SrAl2C2 (P-3m1, trigonal), biaxial ε_∥ = +1%, (0001) plane
functional: DFT (r2SCAN)
remark: without LO-TO splitting
highest zone-center phonon frequency: 579 cm⁻¹

Y3Sb2Te (P-3m1, trigonal)
functional: DFT (PBEsol)
remark: without LO-TO splitting
highest zone-center phonon frequency: 181 cm⁻¹